DFT results

We ran DFT-r2SCAN on AlCu2Mg2 (space group Immm) and found that its volume is 16.2 Å³ per atom.
When RbInF2Cl2 (space group P4/mmm) is calculated with TM, the electron effective mass is 0.40 electron masses.
We ran DFT-PBEsol on ZnHg2MgCd2S6 (space group Cm) (-3% biaxial strain in (001), no Poisson relaxation) (remark: without LO-TO splitting) and found that its highest zone-center phonon is 391 cm⁻¹.
We ran LDA (VWN) on Na3LiCl3Br (space group P4/mmm) (remark: doubtful: it includes the strain energy of another functional's geometry) and found that its energy of mixing from Li4Cl3Br and Na4Cl3Br in the Pm-3m structure is 20.57 meV/atom.
When CdAlGaSe3Te (space group P1) is calculated with DFT-r2SCAN, the hole mass (harmonic mean over directions) is 0.425 m_e, the highest zone-centre vibration of the computed cell is 356.2 cm⁻¹ and the energy of mixing from CdGa2Se3Te and CdAl2Se3Te in the P1 structure is 2.195 meV/atom.
When Rh4TiHf3Sb4 (space group P-43m) is calculated with DFT-HSE06, the calculated smallest direct gap is 1.501 eV.
We ran DFT-HSE06 on Zn2AgCuRb2Se4 (space group C2/m) (uniaxially strained by -2.4% along [100]) and found that its calculated band gap is 2.67 eV.
We ran DFT-HSE06 on Cd2HgSe3 (space group Cmc21) and found that its calculated band gap is 1.01 eV.